We ran DFT-r2SCAN on TaMnPt<sub>14</sub> (P4/mmm, tetragonal) and found that its average atomic basin volume of tantalum from Bader analysis is 11.3 Å³, its average atomic basin volume of manganese from Bader analysis is 9.5 Å³ and its average atomic basin volume of platinum from Bader analysis is 16.0 Å³.
We ran r²SCAN+U on CuSbAsO<sub>6</sub> (C2/c, monoclinic) and found that its absolute value of the nuclear quadrupole coupling constant of antimony is 124 MHz, its highest Sb NQR frequency is 33.4 MHz, its V<sub>zz</sub> at the As nucleus is 5.64 ×10²¹ V/m², its η<sub>Q</sub>(As) is 0.26, its absolute value of the nuclear quadrupole coupling constant of arsenic is 42.4 MHz and its highest As NQR frequency is 21.4 MHz.
When HfMo<sub>5</sub> (Cmmm, orthorhombic) is calculated with DFT-r2SCAN, the nearest-neighbour spacing d(Mo–Mo) is 2.68 Å and the first-neighbor distance r(Hf–Mo) is 2.78 Å.
We ran r²SCAN+U+rVV10 on Cs<sub>2</sub>VBr<sub>4</sub>Cl<sub>2</sub> (Fmmm, orthorhombic) and found that its absolute value of the nuclear quadrupole coupling constant of vanadium is 10.9 MHz, its highest V NQR frequency is 2.33 MHz, its V<sub>zz</sub> at the Cl nucleus is 10.5 ×10²¹ V/m², its η<sub>Q</sub>(Cl) is 0.17, its absolute value of the nuclear quadrupole coupling constant of chlorine is 20.8 MHz and its highest Cl NQR frequency is 10.4 MHz.